crystal, case, theory, remark, ionisation energy [eV]
Cr4O4BrCl3, two-dimensional (2D) nanosheet, HSEsol, doubtful, 7.24